First-principles data

* CsLa(CN2)2 (R-3m): r2SCAN maximum phonon frequency ω_max at the Gamma point (no NAC) 2190 cm⁻¹
* CsLuO2 (P63/mmc): r2SCAN density 7.99 g/cc, formation energy with respect to competing phases 5 meV atom⁻¹, crystal binding energy relative to isolated atoms 5.54 eV/atom; vs lab value: CsLuO2 (phase not stated): density 7.8 g/cm³
* YbCoIn5 (P4/mmm): r2SCAN formation energy from the elements -0.28 eV/atom
* LaBiS2I2 (Pmm2): r2SCAN+D4 formation energy from the elements -1.30 eV/atom